* cadmium telluride (CdTe), pressure: 1 GPa: DFT-LDA harmonic mean of the directional hole effective masses 0.134 m_e; vs experimental value: CdTe (zincblende, F-43m) at ambient pressure: hole mass = 0.66 m_e (77 K)
* zinc-blende CSi: HSEsol calculated direct gap Eg,dir 5.704 eV; vs experimental value: smallest direct gap = 6.0 eV (cubic, 300 K)